According to r2SCAN, ordered Sn0.25Ge0.75O2 [Immm, No. 71] has a formation energy of -1.8 eV per atom.
According to r²SCAN+rVV10, Zn2GeTe4 [I-4] has a formation energy of -0.3 eV per atom.
At the r²SCAN+rVV10 level, Tc3Ge2As [Pnma, No. 62] shows a formation energy of -0.2 eV per atom.
According to r2SCAN, KReN2 [P6_3/mmc, No. 194] has a formation energy of -0.3 eV per atom.
According to r2SCAN, TaMo5HTe8 [P-1] has a formation energy of -0.3 eV per atom.
According to HSEsol, Li3TaSe4 [I-43m] has a formation energy of -1.2 eV per atom.
According to r2SCAN, Sc2TiWN5H [P1, No. 1] has a formation energy of -1.4 eV per atom.
According to r²SCANh, BeHf4Zr2Cl12 [P-1] has a formation energy of -1.8 eV per atom.
At the HSE06 level, LiBaLaWO6 [P31c, No. 159] shows a formation energy of -2.8 eV per atom.
According to r2SCAN, FeCoBe4 [F-43m] has a formation energy of -0.2 eV per atom.
At the r2SCAN level, Zr3Ag2Zn2 [I4/mmm] shows a formation energy of -0.2 eV per atom.
At the r2SCAN level, SrRuSi [P4/nmm] shows a formation energy of -0.7 eV per atom.
According to r2SCAN, Ag5V2O8 [P-4, No. 81] has a formation energy of -1.3 eV per atom.
At the r²SCAN+rVV10 level, Cs2RbMg3F9 [R-3m, No. 166] shows a formation energy of -3.6 eV per atom.
According to r²SCAN+rVV10, LaBi2SbS6 [P2_1/m, No. 11] has a formation energy of -0.9 eV per atom.
At the r2SCAN level, Co14Ni [P4_2/mnm, No. 136] shows a formation energy of 0.1 eV per atom.
According to r2SCAN, Pb4Zr9N6 [R-3m, No. 166] has a formation energy of -1.3 eV per atom.
At the r2SCAN level, Hf2GeO6 [I4_1/a, No. 88] shows a formation energy of -3.1 eV per atom.
At the r²SCAN+rVV10 level, BiMg3Al5Te9 [P1, No. 1] shows a formation energy of -0.6 eV per atom.
At the r2SCAN level, Rh2Pt4Si3 [I4/mmm, No. 139] shows a formation energy of -0.8 eV per atom.
According to r2SCAN, RbSc4S6 [P2/m] has a formation energy of -2.1 eV per atom.
At the r2SCAN level, HfTa2WPbB4 [Immm, No. 71] shows a formation energy of -0.6 eV per atom.
At the r²SCAN+D4 level, W2Sb2O11 [R32, No. 155] shows a formation energy of -1.9 eV per atom.
According to r²SCAN+U, Ni3V2O8 [Cmce] has a formation energy of -1.9 eV per atom.
According to r2SCAN, Hf3TaTl2B6 [P3m1, No. 156] has a formation energy of -0.7 eV per atom.
According to r2SCAN, CaAgHgScO4 [P2/m, No. 10] has a formation energy of -2.2 eV per atom.
According to HSE06, Mg2SnIrSbO8 [C2, No. 5] has a formation energy of -1.8 eV per atom.
At the r2SCAN level, Mg15PdGa32O64 [C2/m, No. 12] shows a formation energy of -2.3 eV per atom.
At the PBEsol level, Pt2ZrAl [P6_3/mmc, No. 194] shows a formation energy of -1.1 eV per atom.
At the r²SCAN+rVV10 level, RbPd2Sb2 [C2/m] shows a formation energy of -0.5 eV per atom.
According to r2SCAN, LiTaTeO6 [P4_2nm, No. 102] has a formation energy of -2.1 eV per atom.
At the HSE06 level, YScO3 [Pnma] shows a formation energy of -3.7 eV per atom.